{"formula": "melt-quenched amorphous InGaZnO4 (quench rate 3 K/ps)", "case": "Ga atom (bonded to 5 O; 3.94 Å from the defect) at interstitial H (charge -1; as a hydroxyl; nearest metals Zn at 2.5 Å, Ga at 2.7 Å, Ga at 2.8 Å, Zn at 2.8 Å and In at 2.9 Å)", "xc": "r2SCAN meta-GGA", "remark": "not checked against measurements; a learned potential made the glass; metals trap two of the electrons, and in HSE06 such forms are almost never as stable as charge +1; without the cell's charged background, about 0.2 eV higher per unit of positive charge; with the core hole its sign may differ", "initial-state gallium 1s core-electron binding energy minus its mean value in the film without defects [eV]": -0.25, "change in the atom's initial-state Ga 1s binding energy on introducing the defect [eV]": 0.13}